{"formula": "ZnP₂S₆", "sg": "No. 15", "case": "Zn-site Dy (Dy_Zn), at the allowed chemical potentials that minimize its formation energy", "xc": "r2SCAN with HSE06 band edges", "formation energy (charge +1, Fermi level at VBM) [eV]": 0.26, "formation energy (charge 0, Fermi level at VBM) [eV]": 1.85, "formation energy (charge -1, Fermi level at VBM) [eV]": 3.63}
{"formula": "SrCrTeO6", "sg": "P312", "case": "(0001) surface, ending in half a plane of Sr over 3 O, from the bulk band edges", "xc": "DFT (r2SCAN)", "E_vac − E_CBM [eV]": 2.7}
{"formula": "monoclinic hafnium oxide", "sg": "No. 14", "case": "O-site F next to O-site C (F_O–C_O)", "xc": "PBE0", "pair binding energy (isolated defects minus complex) for C_O³⁺ + F_O⁺ -> (C_O–F_O)⁴⁺ [eV]": -0.53, "pair binding energy (isolated defects minus complex) for C_O⁺ + F_O⁺ -> (C_O–F_O)²⁺ [eV]": 0.04, "pair binding energy (isolated defects minus complex) for C_O²⁻ + F_O⁺ -> (C_O–F_O)⁻ [eV]": 0.75}
{"formula": "Zr4C2TeSe", "sg": "P-6m2", "case": "(10-11) surface, ending in Se over Zr and C", "xc": "DFT (r2SCAN)", "work function φ [eV]": 3.8}
{"formula": "tantalum phosphide Ta₂P", "sg": "No. 58", "case": "(110) facet, outermost layer Ta₂P, subsurface Ta", "xc": "DFT (r2SCAN)", "work function φ [eV]": 4.5}
{"formula": "(001)-oriented In₄Se₅S surface", "sg": "No. 12", "case": "outermost layer half a layer of Se, subsurface Se and In", "xc": "r2SCAN+rVV10", "Δz of surface Se (positive away from the slab center) [Å]": 0.52}
{"formula": "(010)-oriented LaAsS₃ surface", "sg": "No. 33", "case": "outermost layer S, subsurface 2 S, from the bulk band edges", "xc": "hybrid DFT (HSE06)", "ionization energy [eV]": 6.0}
{"formula": "silver indium tungstate", "sg": "No. 13", "case": "O-site N (N_O), Wyckoff site 4g, x = 0.38, y = 0.12, z = 0.9, growth conditions minimizing the defect's E_form", "xc": "r2SCAN with HSE06 band edges", "formation energy (E_F = E_g/2) [eV]": 3.53}
{"formula": "Ag2TeS3", "sg": "Cc", "case": "Sr on Ag's site, site 4a at 0.0 0.28 0.46", "xc": "r2SCAN with HSE06 band edges", "zero-phonon transition energy for hole capture by the q = -1 defect [eV]": 1.39, "Franck-Condon shift d_FC for capture of a hole by a center of charge -1 [eV]": 0.32, "mean phonon energy E_ph for capture of a hole by the -1 charge state [meV]": 19, "lower bound on the Huang–Rhys factor S for hole capture in charge state -1": 16.2, "classical barrier for nonradiative hole capture in charge state -1 [eV]": 0.91, "emission peak energy for radiative hole capture in charge state -1 [eV]": 1.07}
{"formula": "Sr₂PO₃N", "sg": "No. 62", "case": "Sr-site Li (Li_Sr), on the 4c site with fractional coordinates (0.16, 0.25, 0.58)", "xc": "hybrid DFT (HSE06)", "remark": "further charges may be stable", "(-/0) acceptor level above the valence band [eV]": 0.72, "(-/0) acceptor level below the conduction band [eV]": 4.53}
{"formula": "Ba₂Ge₂Te₅", "sg": "No. 33", "case": "Te-site vacancy (V_Te), under growth conditions most conducive to the defect, on the 4a site at (0.08, 0.7, 0.55)", "xc": "r2SCAN+rVV10 with HSE06 band edges", "remark": "further charges may be stable; From another starting structure this defect rearranged the whole cell, so a lower form exists, its energies are upper limits, and its levels may be wrong", "formation energy (E_F = E_g/2) [eV]": 0.79}
{"formula": "alpha-quartz silica", "sg": "No. 154", "case": "Cu interstitial next to O-site S (Cuᵢ–S_O)", "xc": "PBE0", "remark": "the host may rearrange around S_O–Cu_i(-1)", "(-/+) transition level above the valence band [eV]": 6.19}
{"formula": "palladium nitrate", "sg": "No. 14", "case": "O-site vacancy (V_O), Wyckoff position 4e at (0.33, 0.19, 0.96), chemical potentials fixed by the host's decomposition products", "xc": "r2SCAN+rVV10 with HSE06 band edges", "formation energy (charge 0, Fermi level at VBM) [eV]": 0.74, "formation energy (charge -1, Fermi level at VBM) [eV]": 3.61}
{"formula": "(110)-oriented intermetallic Sc₂ZrCu surface", "sg": "No. 123", "case": "outermost layer Sc₂ZrCu, subsurface Sc₂ZrCu", "xc": "DFT (r2SCAN)", "work function φ [eV]": 3.3}
{"formula": "3R-niobium diselenide", "case": "neutral Se-site vacancy (V_Se), Wyckoff 3a, (x, y, z) = (0, 0, 0.42), Se-rich chemical potentials", "xc": "r2SCAN+rVV10", "unrelaxed E_form [eV]": 3.41}
{"formula": "theta-alumina", "case": "Al-site vacancy next to O-site N (V_Al–N_O)", "xc": "hybrid DFT (HSE06)", "remark": "N_O–v_Al can rearrange into a lower defect", "pair binding energy (isolated defects minus complex) for N_O⁺ + V_Al⁰ -> (N_O–V_Al)⁺ [eV]": 4.46, "pair binding energy (isolated defects minus complex) for N_O⁺ + V_Al⁻ -> (N_O–V_Al)⁰ [eV]": 3.18, "pair binding energy (isolated defects minus complex) for N_O⁰ + V_Al²⁻ -> (N_O–V_Al)²⁻ [eV]": 1.04}